amorphous Ga-Zn oxide (Ga:Zn = 1:2), O atom (bonded to 2 Ga and 2 Zn; 3.94 Å from the defect) at interstitial H (charge +1; as a hydroxyl; nearest metals Ga at 2.3 Å, Zn at 2.4 Å, Ga at 2.4 Å, Ga at 2.6 Å and Zn at 2.7 Å) by HSE06 on r2SCAN geometries (remark: such values missed their lab check; a learned potential made the glass) => nuclear quadrupole coupling constant C_Q of ¹⁷O -2.66 MHz
amorphous Ga-Zn mixed oxide with a molar Ga-to-Zn ratio of 2:1, O atom (bonded to 2 Ga and 1 Zn; 2.64 Å from the defect) at an O vacancy holding two H (charge 0; as two H on metals; the missing O was bonded to 3 Ga; nearest metals Ga at 1.8 Å, Ga at 2.1 Å, Ga at 2.2 Å, Zn at 3.4 Å and Ga at 3.5 Å) by LAK on r2SCAN geometries (remark: such values missed their lab check; a learned potential made the glass) => nuclear quadrupole coupling constant C_Q of ¹⁷O -4.96 MHz
amorphous InGaZnO4 (cooled at 270 K/ps), O atom (bonded to 1 In, 1 Ga and 1 Zn; 3.89 Å from the defect) at an O vacancy with one H 2.3 Å away (charge -1; as H on metal; the missing O was bonded to 2 In and 2 Zn; the metals nearest to the vacant site are Zn at 1.6 Å, In at 1.8 Å, Zn at 1.9 Å, In at 2.3 Å and Ga at 3.4 Å) by LAK on r2SCAN geometries (remark: such values missed their lab check; a learned potential made the glass; it may ionize in a larger cell; metals trap two of the electrons, and in HSE06 such forms are almost never as stable as charge +1; the sign means little, as η is near 1) => nuclear quadrupole coupling constant C_Q of ¹⁷O -4.67 MHz
amorphous In-Zn mixed oxide with a molar In-to-Zn ratio of 2:1, O atom (bonded to 3 In; 3.39 Å from the defect) at an O vacancy holding one H (charge +1; as H on metal; the missing O was bonded to 4 In; nearest metals In at 1.9 Å, In at 2.4 Å, In at 2.4 Å, In at 2.8 Å and Zn at 3.5 Å) by HSE06 on r2SCAN geometries (remark: such values missed their lab check; a learned potential made the glass) => nuclear quadrupole coupling constant C_Q of ¹⁷O 5.74 MHz
amorphous Ga-Zn mixed oxide with a molar Ga-to-Zn ratio of 1:5, O atom (bonded to 1 Ga and 3 Zn; 2.77 Å from the defect) at an O vacancy (charge 0; the missing O was bonded to 2 Ga and 1 Zn; nearest metals Ga at 1.5 Å, Ga at 1.5 Å, Zn at 2.1 Å, Zn at 3.0 Å and Zn at 3.4 Å) by LAK on r2SCAN geometries (remark: such values missed their lab check; a learned potential made the glass) => nuclear quadrupole coupling constant C_Q of ¹⁷O 4.22 MHz
amorphous In-Zn mixed oxide with a molar In-to-Zn ratio of 1:5, O atom (bonded to 2 In and 2 Zn at 1.96 to 2.24 Å), quenched structure 3, no defects by LAK on r2SCAN geometries (remark: such values missed their lab check; a learned potential made the glass) => nuclear quadrupole coupling constant C_Q of ¹⁷O 2.30 MHz
amorphous In-Ga mixed oxide with a molar In-to-Ga ratio of 1:5, O atom (bonded to 3 Ga; 2.70 Å from the defect) at an O vacancy holding one H (charge -1; as H on metal; the missing O was bonded to 3 Ga; nearest metals Ga at 1.9 Å, Ga at 2.1 Å, Ga at 2.2 Å, Ga at 3.2 Å and Ga at 3.3 Å) by HSE06 on r2SCAN geometries (remark: such values missed their lab check; a learned potential made the glass; metals trap two of the electrons, and in HSE06 such forms are almost never as stable as charge +1) => nuclear quadrupole coupling constant C_Q of ¹⁷O 5.33 MHz
amorphous In-Ga oxide (In:Ga = 1:1), O atom (bonded to 2 In and 2 Ga at 1.93 to 2.22 Å), defect-free, quenched sample 6 by r2SCAN with semicore states (remark: such values missed their lab check; a learned potential made the glass; the sign means little, as η is near 1) => nuclear quadrupole coupling constant C_Q of ¹⁷O 1.87 MHz
amorphous In-Zn mixed oxide with a molar In-to-Zn ratio of 5:1, O atom (bonded to 4 In; 2.74 Å from the defect) at interstitial H (charge -1; as H on metal; nearest metals In at 1.9 Å, In at 2.0 Å, Zn at 2.7 Å, In at 2.9 Å and In at 3.5 Å) by LAK on r2SCAN geometries (remark: such values missed their lab check; a learned potential made the glass; usually not the lowest form at this charge; includes a lasting rearrangement of the glass) => nuclear quadrupole coupling constant C_Q of ¹⁷O -1.21 MHz
amorphous Ga-Zn mixed oxide with a molar Ga-to-Zn ratio of 1:1, O atom (bonded to 2 Ga and 2 Zn; to 2 Ga and 1 Zn without the defect; 3.06 Å from the defect) at interstitial H (charge +1; as a hydroxyl; nearest metals Ga at 2.4 Å, Zn at 2.7 Å, Ga at 2.8 Å, Zn at 2.8 Å and Ga at 3.4 Å) by HSE06 on r2SCAN geometries (remark: such values missed their lab check; a learned potential made the glass) => nuclear quadrupole coupling constant C_Q of ¹⁷O 2.34 MHz
amorphous In-Ga mixed oxide with a molar In-to-Ga ratio of 1:2, O atom (bonded to 1 In and 2 Ga; 2.86 Å from the defect) at interstitial H (charge -1; as a hydroxyl; nearest metals Ga at 2.4 Å, Ga at 2.5 Å, Ga at 2.8 Å, In at 2.9 Å and In at 3.2 Å) by HSE06 on r2SCAN geometries (remark: such values missed their lab check; a learned potential made the glass; metals trap two of the electrons, and in HSE06 such forms are almost never as stable as charge +1; includes a lasting rearrangement of the glass) => nuclear quadrupole coupling constant C_Q of ¹⁷O 5.67 MHz
amorphous oxide with a metal composition of In:Ga:Zn = 3:1:1, O atom (bonded to 3 In and 1 Zn; 3.90 Å from the defect) at an O vacancy (charge +2; the missing O was bonded to 2 In and 2 Zn; nearest metals In at 2.0 Å, In at 2.2 Å, Zn at 2.6 Å, Zn at 2.9 Å and Zn at 3.1 Å) by HSE06 on r2SCAN geometries (remark: such values missed their lab check; a learned potential made the glass; includes a lasting rearrangement of the glass) => nuclear quadrupole coupling constant C_Q of ¹⁷O 3.44 MHz
amorphous In-Ga-Zn oxide (In:Ga:Zn = 1:4:1), O atom (bonded to 1 In and 2 Ga; 2.88 Å from the defect) at interstitial H (charge -1; as H on metal; nearest metals Zn at 1.7 Å, Zn at 1.7 Å, Ga at 2.6 Å, Ga at 3.1 Å and In at 3.3 Å) by r2SCAN (remark: such values missed their lab check; a learned potential made the glass; usually not the lowest form at this charge) => nuclear quadrupole coupling constant C_Q of ¹⁷O 5.09 MHz, quadrupolar asymmetry parameter η_Q 0.84
amorphous In-Zn mixed oxide with a molar In-to-Zn ratio of 1:1, O atom (bonded to 2 In and 2 Zn; 2.65 Å from the defect) at an O vacancy with one H 2.2 Å away (charge -1; as H on metal; the missing O was bonded to 2 In and 1 Zn; the metals nearest to the vacant site are In at 1.6 Å, In at 1.8 Å, Zn at 2.3 Å, In at 3.2 Å and In at 3.3 Å) by HSE06 on r2SCAN geometries (remark: such values missed their lab check; a learned potential made the glass; the structure isn't a minimum in HSE06; it may ionize in a larger cell; metals trap two of the electrons, and in HSE06 such forms are almost never as stable as charge +1) => nuclear quadrupole coupling constant C_Q of ¹⁷O -1.02 MHz
amorphous In-Ga-Zn oxide (In:Ga:Zn = 2:1:3), O atom (neighbours Zn at 1.91 Å (which has 4 O), In at 2.06 Å (5 O), In at 2.14 Å (4 O); 3.15 Å from the defect) at an O vacancy (charge 0; the missing O was bonded to 1 In and 3 Zn; nearest metals In at 1.4 Å, Zn at 1.9 Å, Zn at 2.0 Å, Zn at 2.2 Å and Zn at 3.2 Å) by LAK on r2SCAN geometries (remark: such values missed their lab check; a learned potential made the glass) => nuclear quadrupole coupling constant C_Q of ¹⁷O 4.53 MHz, quadrupolar asymmetry parameter η_Q 0.41
amorphous oxide with a metal composition of In:Ga:Zn = 3:2:1, O atom (bonded to 1 In and 2 Ga at 1.87 to 2.11 Å), quenched structure 5, no defects by r2SCAN with semicore states (remark: such values missed their lab check; a learned potential made the glass) => nuclear quadrupole coupling constant C_Q of ¹⁷O 5.68 MHz
amorphous oxide with a metal composition of In:Ga:Zn = 1:2:1, O atom (bonded to 1 In, 2 Ga and 1 Zn at 1.90 to 2.19 Å), quenched structure 8, no defects by r2SCAN with semicore states (remark: such values missed their lab check; a learned potential made the glass) => nuclear quadrupole coupling constant C_Q of ¹⁷O -1.16 MHz
amorphous Ga-Zn oxide (Ga:Zn = 5:1), O atom (bonded to 3 Ga; 2.38 Å from the defect) at interstitial H (charge -1; as H on metal; nearest metals Ga at 1.6 Å, Ga at 1.7 Å, Ga at 2.8 Å, Ga at 3.0 Å and Ga at 3.1 Å) by LAK on r2SCAN geometries (remark: such values missed their lab check; a learned potential made the glass; usually not the lowest form at this charge) => nuclear quadrupole coupling constant C_Q of ¹⁷O 4.73 MHz
amorphous In-Zn mixed oxide with a molar In-to-Zn ratio of 1:3, O atom (bonded to 4 Zn; 3.96 Å from the defect) at interstitial H (charge -1; as a hydroxyl; nearest metals Zn at 2.5 Å, In at 2.5 Å, Zn at 2.6 Å, In at 2.7 Å and Zn at 2.7 Å) by HSE06 on r2SCAN geometries (remark: such values missed their lab check; a learned potential made the glass; it may ionize in a larger cell; metals trap two of the electrons, and in HSE06 such forms are almost never as stable as charge +1) => nuclear quadrupole coupling constant C_Q of ¹⁷O -2.17 MHz
amorphous oxide with a metal composition of In:Ga:Zn = 1:3:6, O atom (bonded to 4 Zn at 1.95 to 2.12 Å), quenched structure 7, no defects by r2SCAN with semicore states (remark: such values missed their lab check; a learned potential made the glass) => nuclear quadrupole coupling constant C_Q of ¹⁷O 4.36 MHz
amorphous oxide with a metal composition of In:Ga:Zn = 2:3:1, O atom (bonded to 3 Ga; 3.72 Å from the defect) at interstitial H (charge +1; as a hydroxyl; nearest metals Ga at 2.4 Å, Ga at 2.6 Å, In at 2.7 Å, Ga at 2.8 Å and Ga at 3.0 Å) by r2SCAN (remark: such values missed their lab check; a learned potential made the glass) => nuclear quadrupole coupling constant C_Q of ¹⁷O 5.50 MHz, quadrupolar asymmetry parameter η_Q 0.30
amorphous In-Zn mixed oxide with a molar In-to-Zn ratio of 1:2, O atom (bonded to 1 In and 3 Zn; 2.71 Å from the defect) at an O vacancy holding two H (charge 0; as two H on metals; the missing O was bonded to 1 In and 3 Zn; nearest metals Zn at 1.9 Å, Zn at 2.0 Å, In at 2.1 Å, Zn at 2.7 Å and Zn at 2.9 Å) by HSE06 on r2SCAN geometries (remark: such values missed their lab check; a learned potential made the glass) => nuclear quadrupole coupling constant C_Q of ¹⁷O 2.62 MHz
amorphous In-Ga mixed oxide with a molar In-to-Ga ratio of 2:1, O atom (bonded to 3 In and 1 Ga; to 2 In and 1 Ga without the defect; 2.93 Å from the defect) at an O vacancy with one H 2.6 Å away (charge -1; as H on metal; the missing O was bonded to 3 In and 1 Ga; the metals nearest to the vacant site are In at 1.7 Å, Ga at 2.2 Å, In at 2.2 Å, Ga at 2.5 Å and Ga at 3.5 Å) by LAK on r2SCAN geometries (remark: such values missed their lab check; a learned potential made the glass; metals trap two of the electrons, and in HSE06 such forms are almost never as stable as charge +1) => nuclear quadrupole coupling constant C_Q of ¹⁷O 3.74 MHz
amorphous oxide with a metal composition of In:Ga:Zn = 5:1:6, O atom (bonded to 2 In and 2 Zn; 3.03 Å from the defect) at an O vacancy (charge 0; the missing O was bonded to 4 Zn; nearest metals Zn at 1.6 Å, Zn at 1.6 Å, Zn at 1.7 Å, Zn at 2.1 Å and Ga at 3.5 Å) by r2SCAN (remark: such values missed their lab check; a learned potential made the glass; the sign means little, as η is near 1) => nuclear quadrupole coupling constant C_Q of ¹⁷O -1.31 MHz, quadrupolar asymmetry parameter η_Q 0.99
amorphous oxide with a metal composition of In:Ga:Zn = 10:1:1, O atom (bonded to 3 In and 1 Zn at 1.99 to 2.18 Å), quenched structure 7, no defects by r2SCAN with semicore states (remark: such values missed their lab check; a learned potential made the glass) => nuclear quadrupole coupling constant C_Q of ¹⁷O 1.51 MHz
amorphous oxide with a metal composition of In:Ga:Zn = 1:1:2, O atom (bonded to 1 In and 3 Zn at 1.88 to 2.27 Å), quenched structure 7, no defects by r2SCAN with semicore states (remark: such values missed their lab check; a learned potential made the glass) => nuclear quadrupole coupling constant C_Q of ¹⁷O 2.46 MHz
In₂O₃ with an amorphous structure, O atom (bonded to 3 In at 2.10 to 2.23 Å), quenched structure 7, no defects by r2SCAN with semicore states (remark: such values missed their lab check; a learned potential made the glass) => nuclear quadrupole coupling constant C_Q of ¹⁷O 5.11 MHz